Simulation summary

Compound & Case & Theory & Remark & Result \\
\hline
wurtzite ZnO alloyed with Li and Al at 16.7% and 16.7% of the cation sites, respectively & stress-free, one quasi-random Zn32Li8Al8O48 cell & DFT-r2SCAN & not checked against measurements & static dielectric tensor component ε$_{11}$ = ε$_{22}$ at constant strain (3 ∥ c) 8.55; ε$_{zz}$ (static, z ∥ c) at constant strain 9.31 \\
wurtzite Al0.75Sc0.25N with La on 16.7% of the cation sites & (0001) film at +1% biaxial strain, one quasi-random Al28Sc12La8N48 cell & DFT (LDA) & not checked against measurements & static dielectric tensor component ε$_{11}$ = ε$_{22}$ at constant strain (3 ∥ c) 13.35; ε$_{zz}$ (static, z ∥ c) at constant strain 17.26 \\
wurtzite AlN alloyed with Ca and Si at 16.7% and 16.7% of the cation sites, respectively & (0001) film at +1% biaxial strain, one quasi-random Al32Ca8Si8N48 cell & DFT-r2SCAN & not checked against measurements & static dielectric tensor component ε$_{11}$ = ε$_{22}$ at constant strain (3 ∥ c) 9.43; ε$_{zz}$ (static, z ∥ c) at constant strain 11.01 \\
wurtzite AlN alloyed with In and Gd at 12.5% and 12.5% of the cation sites, respectively & stress-free, one quasi-random Al36In6Gd6N48 cell & DFT (LDA) & - & static dielectric tensor component ε$_{11}$ = ε$_{22}$ at constant strain (3 ∥ c) 9.81; ε$_{zz}$ (static, z ∥ c) at constant strain 11.84 \\
wurtzite GaN with Be on 12.5% of the cation sites and Sn on 12.5% of the cation sites & stress-free, one quasi-random Ga36Be6Sn6N48 cell & DFT-PBEsol & not checked against measurements & static dielectric tensor component ε$_{11}$ = ε$_{22}$ at constant strain (3 ∥ c) 11.15; ε$_{zz}$ (static, z ∥ c) at constant strain 12.53 \\
wurtzite ZnO alloyed with Li and In at 8.33% and 8.33% of the cation sites, respectively & stress-free, one quasi-random Zn40Li4In4O48 cell & DFT-PBEsol & not checked against measurements; the gap is narrow, which makes responses unsure & static dielectric tensor component ε$_{11}$ = ε$_{22}$ at constant strain (3 ∥ c) 10.58; ε$_{zz}$ (static, z ∥ c) at constant strain 12.34 \\
wz-Al$_{0.75}$Sc$_{0.25}$N with a cation-site In concentration of 16.7% & stress-free, one quasi-random Al28Sc12In8N48 cell & DFT-HSE06 & - & static dielectric tensor component ε$_{11}$ = ε$_{22}$ at constant strain (3 ∥ c) 9.38; ε$_{zz}$ (static, z ∥ c) at constant strain 11.93 \\
wurtzite AlN with Lu on 8.33% of the cation sites & (0001) film at 0% biaxial strain, one quasi-random Al44Lu4N48 cell & DFT (LDA) & not checked against measurements & static dielectric tensor component ε$_{11}$ = ε$_{22}$ at constant strain (3 ∥ c) 8.50; ε$_{zz}$ (static, z ∥ c) at constant strain 10.33 \\
wurtzite AlN alloyed with Ca and Ge at 4.17% and 4.17% of the cation sites, respectively & stress-free, one quasi-random Al44Ca2Ge2N48 cell & DFT-HSE06 & - & static dielectric tensor component ε$_{11}$ = ε$_{22}$ at constant strain (3 ∥ c) 7.98; ε$_{zz}$ (static, z ∥ c) at constant strain 9.45 \\
wurtzite ZnO with Mg on 50% of the cation sites & (0001) film at -3% biaxial strain, one quasi-random Zn24Mg24O48 cell & DFT-PBEsol & not checked against measurements & static dielectric tensor component ε$_{11}$ = ε$_{22}$ at constant strain (3 ∥ c) 7.02; ε$_{zz}$ (static, z ∥ c) at constant strain 7.68 \\
wz-AlN with a cation-site In concentration of 4.17% & stress-free, one quasi-random Al46In2N48 cell & DFT (LDA) & - & static dielectric tensor component ε$_{11}$ = ε$_{22}$ at constant strain (3 ∥ c) 8.22; ε$_{zz}$ (static, z ∥ c) at constant strain 9.68 \\
wurtzite AlN alloyed with Zn and Ti at 8.33% and 8.33% of the cation sites, respectively & stress-free, one quasi-random Al40Zn4Ti4N48 cell & DFT (LDA) & - & static dielectric tensor component ε$_{11}$ = ε$_{22}$ at constant strain (3 ∥ c) 9.12; ε$_{zz}$ (static, z ∥ c) at constant strain 12.01 \\
wurtzite AlN alloyed with Mg and Hf at 8.33% and 8.33% of the cation sites, respectively & (0001) film at +1% biaxial strain, one quasi-random Al40Mg4Hf4N48 cell & DFT (LDA) & not checked against measurements & static dielectric tensor component ε$_{11}$ = ε$_{22}$ at constant strain (3 ∥ c) 8.81; ε$_{zz}$ (static, z ∥ c) at constant strain 11.69 \\
wurtzite AlN with Zn on 16.7% of the cation sites and Ge on 16.7% of the cation sites & stress-free, one quasi-random Al32Zn8Ge8N48 cell & DFT-PBEsol & - & static dielectric tensor component ε$_{11}$ = ε$_{22}$ at constant strain (3 ∥ c) 9.29; ε$_{zz}$ (static, z ∥ c) at constant strain 10.54 \\
wurtzite AlN with Zn on 8.33% of the cation sites and Zr on 8.33% of the cation sites & stress-free, one quasi-random Al40Zn4Zr4N48 cell & DFT-HSE06 & - & static dielectric tensor component ε$_{11}$ = ε$_{22}$ at constant strain (3 ∥ c) 8.73; ε$_{zz}$ (static, z ∥ c) at constant strain 11.68 \\
wurtzite AlN alloyed with Zn and V at 33.3% and 16.7% of the cation sites, respectively & stress-free, one quasi-random Al24Zn16V8N48 cell & DFT-HSE06 & - & static dielectric tensor component ε$_{11}$ = ε$_{22}$ at constant strain (3 ∥ c) 11.90; ε$_{zz}$ (static, z ∥ c) at constant strain 14.48 \\
wurtzite AlN alloyed with Mg and Zr at 16.7% and 16.7% of the cation sites, respectively & (0001) film at -1% biaxial strain, one quasi-random Al32Mg8Zr8N48 cell & DFT (LDA) & not checked against measurements & static dielectric tensor component ε$_{11}$ = ε$_{22}$ at constant strain (3 ∥ c) 9.80; ε$_{zz}$ (static, z ∥ c) at constant strain 12.94 \\
wurtzite ZnO alloyed with Na and Y at 4.17% and 4.17% of the cation sites, respectively & stress-free, one quasi-random Zn44Na2Y2O48 cell & DFT (LDA) & not checked against measurements & static dielectric tensor component ε$_{11}$ = ε$_{22}$ at constant strain (3 ∥ c) 9.16; ε$_{zz}$ (static, z ∥ c) at constant strain 10.54 \\
wurtzite GaN with Mg on 12.5% of the cation sites and compensating vacancies on 4.17% of the N sites & stress-free, one quasi-random Ga42Mg6N46 cell & r²SCAN+rVV10 & not checked against measurements & static dielectric tensor component ε$_{11}$ = ε$_{22}$ at constant strain (3 ∥ c) 9.98; ε$_{zz}$ (static, z ∥ c) at constant strain 11.10 \\
wurtzite AlN with Lu on 16.7% of the cation sites & (0001) film at +3% biaxial strain, one quasi-random Al40Lu8N48 cell & DFT-PBEsol & not checked against measurements & static dielectric tensor component ε$_{11}$ = ε$_{22}$ at constant strain (3 ∥ c) 9.67; ε$_{zz}$ (static, z ∥ c) at constant strain 12.93 \\
wz-Ga$_{0.75}$Sc$_{0.25}$N with a cation-site Gd concentration of 2.08% & stress-free, one quasi-random Ga35Sc12GdN48 cell & DFT-PBEsol & not checked against measurements & static dielectric tensor component ε$_{11}$ = ε$_{22}$ at constant strain (3 ∥ c) 11.16; ε$_{zz}$ (static, z ∥ c) at constant strain 13.54 \\
wurtzite AlN alloyed with Ga and Gd at 12.5% and 12.5% of the cation sites, respectively & stress-free, one quasi-random Al36Ga6Gd6N48 cell & r²SCAN+rVV10 & - & static dielectric tensor component ε$_{11}$ = ε$_{22}$ at constant strain (3 ∥ c) 9.28; ε$_{zz}$ (static, z ∥ c) at constant strain 10.93 \\
wurtzite AlN alloyed with Ca and V at 8.33% and 4.17% of the cation sites, respectively & stress-free, one quasi-random Al42Ca4V2N48 cell & DFT-HSE06 & - & static dielectric tensor component ε$_{11}$ = ε$_{22}$ at constant strain (3 ∥ c) 8.72; ε$_{zz}$ (static, z ∥ c) at constant strain 10.51 \\
wurtzite AlN alloyed with Zn and Ti at 16.7% and 16.7% of the cation sites, respectively & (0001) film at +1% biaxial strain, one quasi-random Al32Zn8Ti8N48 cell & DFT-PBEsol & not checked against measurements & static dielectric tensor component ε$_{11}$ = ε$_{22}$ at constant strain (3 ∥ c) 10.77; ε$_{zz}$ (static, z ∥ c) at constant strain 13.89 \\
wz-BeO with a cation-site Zn concentration of 41.7% & stress-free, one quasi-random Be28Zn20O48 cell & DFT-HSE06 & not checked against measurements & static dielectric tensor component ε$_{11}$ = ε$_{22}$ at constant strain (3 ∥ c) 11.58; ε$_{zz}$ (static, z ∥ c) at constant strain 9.77; ε$_{∞}$,⊥ 3.29; optical dielectric constant along the c-axis 3.36 \\
wurtzite ZnO with Ca on 8.33% of the cation sites & (0001) film at +1% biaxial strain, one quasi-random Zn44Ca4O48 cell & DFT (LDA) & not checked against measurements & static dielectric tensor component ε$_{11}$ = ε$_{22}$ at constant strain (3 ∥ c) 9.17; ε$_{zz}$ (static, z ∥ c) at constant strain 10.41 \\
wurtzite AlN with In on 4.17% of the cation sites and La on 4.17% of the cation sites & stress-free, one quasi-random Al44In2La2N48 cell & r²SCAN+rVV10 & - & static dielectric tensor component ε$_{11}$ = ε$_{22}$ at constant strain (3 ∥ c) 8.74; ε$_{zz}$ (static, z ∥ c) at constant strain 10.27 \\
wurtzite-structure ZnO with 8.33% cation-site occupancy by aluminum and 4.17% charge-compensating metal-site vacancies & stress-free, one quasi-random Zn42Al4O48 cell & DFT (LDA) & not checked against measurements & static dielectric tensor component ε$_{11}$ = ε$_{22}$ at constant strain (3 ∥ c) 8.89; ε$_{zz}$ (static, z ∥ c) at constant strain 9.87 \\
wurtzite AlN alloyed with B and Lu at 4.17% and 4.17% of the cation sites, respectively & stress-free, one quasi-random Al44B2Lu2N48 cell & r²SCAN+rVV10 & - & static dielectric tensor component ε$_{11}$ = ε$_{22}$ at constant strain (3 ∥ c) 8.32; ε$_{zz}$ (static, z ∥ c) at constant strain 9.58 \\
wurtzite AlN with Ca on 8.33% of the cation sites and Si on 8.33% of the cation sites & (0001) film at +1% biaxial strain, one quasi-random Al40Ca4Si4N48 cell & DFT (LDA) & not checked against measurements & static dielectric tensor component ε$_{11}$ = ε$_{22}$ at constant strain (3 ∥ c) 8.90; ε$_{zz}$ (static, z ∥ c) at constant strain 10.60 \\
wz-GaN with a cation-site In concentration of 8.33% & (0001) film at -1% biaxial strain, one quasi-random Ga44In4N48 cell & DFT (LDA) & not checked against measurements & static dielectric tensor component ε$_{11}$ = ε$_{22}$ at constant strain (3 ∥ c) 9.74; ε$_{zz}$ (static, z ∥ c) at constant strain 10.91 \\
wurtzite GaN alloyed with Mg and Hf at 4.17% and 4.17% of the cation sites, respectively & stress-free, one quasi-random Ga44Mg2Hf2N48 cell & DFT (LDA) & not checked against measurements & static dielectric tensor component ε$_{11}$ = ε$_{22}$ at constant strain (3 ∥ c) 9.87; ε$_{zz}$ (static, z ∥ c) at constant strain 11.11 \\